DFT results

Task: estimate the SevenNet-0 (machine-learned potential) result for a neutral In-on-Au antisite defect (In_Au) (10-fold site) in monoclinic Au4In2Sb in #11 (28-atom supercell, elemental reference states).
Answer: E_form 0.05 eV

Q: What does rVV10 give for a neutral Sn-on-S antisite defect (Sn_S) (site 4 of 7) in monoclinic ordered SnS1.75Te0.25 in #6 (supercell of 24 atoms)?
A: The mean density of states in a window of roughly ±0.4 eV centred on EF is 0.277 states/eV per atom.

Task: estimate the hybrid DFT (HSE06) result for eta-Nb3Cr3C (remark: doubtful: the average over energy may be far from the value at the Fermi level itself, and can even change the other way).
Answer: mean density of states in a window of roughly ±0.4 eV centred on EF 0.342 states/eV per atom

Q: What does DFT (PBEsol) give for a neutral vacant O site (Va_O) in cubic Ba3MgO in #221 (40-atom supercell, elemental reference states)?
A: The E_form is 5.72 eV.

Q: What does DFT (r2SCAN) give for a tetragonal SrH4N2(001) slab in #141 (d_slab = 5.5 Å)?
A: The EA is 1.29 eV.

Q: What does DFT (r2SCAN) give for a cubic Ra2Sn(111) slab in #225 (d_slab = 14.7 Å)?
A: The EA is 1.89 eV.

Task: estimate the r2SCAN+SOC result for V3PtN in C2/m.
Answer: mean density of states in a window of roughly ±0.2 eV centred on EF 0.806 states/eV per atom

Q: What does r2SCAN+SOC give for the (11-20) surface of PdSnSe2 in R-3m (5.9 Å film)?
A: The mean density of states in a window of roughly ±0.2 eV centred on EF is 0.585 states/eV per atom.

Q: What does optPBE-vdW give for the (110) surface of MgZr3Pt2PdAl2 in Amm2 (5.2 Å film)?
A: The vacuum work function is 3.89 eV.

Q: What does hybrid DFT (HSE06) give for a neutral Ag-on-Cu antisite defect (Ag_Cu) (next to 6 Ag and 5 Cu) in triclinic Ag3Cu4 in #1 (supercell of 35 atoms)?
A: The mean density of states in a window of roughly ±0.4 eV centred on EF is 0.227 states/eV per atom.

Q: What does PET-MAD-S 1.6 (machine-learned potential) give for monoclinic Cs4Rb4ZnHgBi4 in #12?
A: The bulk modulus K is 9 GPa.

Task: estimate the DFT (PBEsol) result for a monoclinic Ag2CdGeSe3Te(010) slab in #8 (d_slab = 16.8 Å).
Answer: EA 4.89 eV

Task: estimate the PBEsol+D3 result for a free-standing 2D crystal of diarsenic triselenide.
Answer: ionisation energy 5.38 eV

Q: What does DFT (r2SCAN) give for a tetragonal ZrRu2Si2(100) slab in #139 (d_slab = 4.1 Å)?
A: The vacuum work function is 4.76 eV.

Task: estimate the DFT (PBEsol) result for a Pt atom occupying a Ta lattice site (Pt_Ta) in rock-salt tantalum(IV) carbide (1 out of 16).
Answer: mean density of states in a window of roughly ±0.4 eV centred on EF 0.357 states/eV per atom

Task: estimate the HISS result for a rhombohedral BaNiCu2(11-20) slab in #166 (d_slab = 8.3 Å).
Answer: mean density of states in a window of roughly ±0.2 eV centred on EF 0.379 states/eV per atom

Q: What does r2SCAN+SOC give for a tetragonal PdAuIn2(110) slab in #123 (d_slab = 9.4 Å) (remark: doubtful: it includes the strain energy of another functional's geometry)?
A: The surface formation energy is 0.61 J m⁻².

Q: What does DFT (PBEsol) give for a monoclinic V6Mo2Mn(001) slab in #12 (d_slab = 12.6 Å)?
A: The surface formation energy is 3.33 J m⁻².

Task: estimate the DFT (PBEsol) result for tetragonal MnFeAl2 in #119 (remark: without LO-TO splitting).
Answer: highest-frequency Γ mode without LO–TO splitting 389 cm-1

Q: What does DFT (r2SCAN) give for a tetragonal ThCuPO(100) slab in #129 (d_slab = 11.6 Å)?
A: The mean density of states in a window of roughly ±0.2 eV centred on EF is 0.051 states/eV per atom.

Q: What does DFT (PBEsol) give for a neutral vacant Zn site (Va_Zn) in orthorhombic Ti3ZnO in #63 (supercell of 30 atoms)?
A: The mean density of states in a window of roughly ±0.4 eV centred on EF is 0.783 states/eV per atom.

Q: What does DFT (PBEsol) give for a Si atom occupying a Bi lattice site (Si_Bi) in monoclinic Cu2BiO4 in #15 (1 out of 4) (remark: doubtful: it relaxed to a cell whose proportions differ from the given one's by over 8%)?
A: The ΔE_sub is -1.87 eV.

Q: What does PBEsol+D3 give for Li4Mg4Bi3As in P-43m?
A: The harmonic average of the effective mass of holes over crystal directions is 0.143 m0 and the formation energy referenced to the F-43m phases of LiMgAs and LiMgBi is 19.72 meV atom⁻¹.

Q: What does HSEsol give for a L21 Zr2TiAl(110) slab (d_slab = 4.8 Å) (remark: doubtful: it includes the strain energy of another functional's geometry)?
A: The surface formation energy is 1.89 J m⁻².

Task: estimate the hybrid DFT (HSE06) result for a Zr atom occupying a Hf lattice site (Zr_Hf) in tetragonal Hf2TiTaN in #123 (1 out of 12).
Answer: ΔE_sub 0.01 eV

Q: What does DFT (r2SCAN) give for a neutral vacant Li site (Va_Li) in tetragonal K2Li2SSe in #99 (24-atom supercell, elemental reference states)?
A: The E_form is 3.28 eV.

Task: estimate the SCAN+rVV10 result for a neutral Pb-on-Se antisite defect (Pb_Se) (next to 6 Pb) in orthorhombic Pb4SnS3Se2 in #44 (supercell of 30 atoms).
Answer: calculated highest occupied to lowest unoccupied eigenvalue gap 0.000 eV

Task: estimate the DFT (r2SCAN) result for a neutral Sc-on-Ir antisite in Sc3IrO7 in C2221 (44-atom cell) (remark: not the ground state).
Answer: net spin magnetic moment per cell 8 μ_B and largest on-site spin moment 1.212 μ_B

Q: What does DFT (r2SCAN) give for an Au atom occupying a Co lattice site (Au_Co) in cubic Mn2CoAl in #216 (1 out of 8)?
A: The ΔE_sub is -0.22 eV.

Q: What does BEEF-vdW give for Cu3AsS4 in P-43m?
A: The mean density of states in a window of roughly ±0.4 eV centred on EF is 0.401 states/eV per atom.

Task: estimate the DFT (PBEsol) result for tetragonal RhPd4Zn5 in #123.
Answer: heat of formation -0.55 eV per atom

Task: estimate the PET-OMat-S (machine-learned potential) result for monoclinic MgHg3S2Te2 in #8.
Answer: mean atomic volume 31.1 Å^3/atom